Task: estimate the r2SCAN+rVV10 result for Br₄KRbTl₂ (P2/m).
Answer: d_NN(K–Br) 3.30 Å, d_NN(Tl–Br) 3.30 Å and d_NN(Rb–Br) 3.36 Å

Task: estimate the r2SCAN+rVV10 result for C14H8F6N2 (P21/c).
Answer: d_NN(C–H) 1.08 Å, N–N nearest-neighbor distance 1.26 Å, d_NN(C–F) 1.35 Å and C–C nearest-neighbor distance 1.38 Å

Task: estimate the r2SCAN meta-GGA result for GaLiSTe (Cc).
Answer: d_NN(Ga–S) 2.31 Å, d_NN(Li–S) 2.45 Å and d_NN(Ga–Te) 2.60 Å

Q: What does r2SCAN meta-GGA give for ZrRh3Si2 (C2/m)?
A: The d_NN(Rh–Si) is 2.28 Å, the d_NN(Zr–Rh) is 2.88 Å and the d_NN(Zr–Si) is 2.91 Å.

Q: What does r2SCAN meta-GGA give for AlLaO₈V₂ (P3̄m1)?
A: The d_NN(V–O) is 1.66 Å, the d_NN(Al–O) is 1.88 Å and the d_NN(La–O) is 2.53 Å.

Q: What does r2SCAN meta-GGA give for Ni12CuGa3 (P4/mmm)?
A: The d_NN(Ni–Cu) is 2.47 Å, the Ni–Ni nearest-neighbor distance is 2.47 Å and the d_NN(Ni–Ga) is 2.50 Å.

Task: estimate the r2SCAN meta-GGA result for Hf₃SnTi₃ (P6₃/m).
Answer: Ti–Ti nearest-neighbor distance 2.81 Å and d_NN(Hf–Sn) 2.93 Å

Task: estimate the r2SCAN+U result for Mn7CrO16 (P2/m).
Answer: d_NN(Mn–O) 1.90 Å and d_NN(Cr–O) 1.92 Å

Task: estimate the r2SCAN+rVV10 result for BrPb₂S₄U (C2/m).
Answer: d_NN(U–S) 2.58 Å, d_NN(Pb–S) 2.82 Å and d_NN(Pb–Br) 3.13 Å

Q: What does r2SCAN meta-GGA give for Nb₃Zr (Immm)?
A: The Nb–Nb nearest-neighbor distance is 2.78 Å and the d_NN(Zr–Nb) is 2.96 Å.

Q: What does r2SCAN+rVV10 give for RbNa2Ge2Br7 (Imm2)?
A: The d_NN(Ge–Br) is 2.51 Å, the d_NN(Na–Br) is 2.81 Å and the d_NN(Rb–Br) is 3.80 Å.

Q: What does r2SCAN meta-GGA give for Li₂Se₂Sr (P3̄m1)?
A: The d_NN(Li–Se) is 2.58 Å and the d_NN(Sr–Se) is 3.11 Å.

Task: estimate the r2SCAN meta-GGA result for InNi₉Ti₂ (P4/mmm).
Answer: d_NN(Ti–Ni) 2.49 Å, Ni–Ni nearest-neighbor distance 2.51 Å and d_NN(Ni–In) 2.56 Å

Q: What does r2SCAN meta-GGA give for HfCo2Au (P4/mmm)?
A: The d_NN(Co–Au) is 2.68 Å and the d_NN(Hf–Co) is 2.68 Å.

Task: estimate the r2SCAN+U result for CoF₆MgSn (P312).
Answer: d_NN(Mg–F) 1.99 Å, d_NN(Co–F) 2.05 Å and d_NN(Sn–F) 2.42 Å

Q: What does r2SCAN meta-GGA give for CoTaV (Amm2)?
A: The V–V nearest-neighbor distance is 2.38 Å, the d_NN(V–Co) is 2.39 Å, the Co–Co nearest-neighbor distance is 2.40 Å and the d_NN(Ta–Co) is 2.80 Å.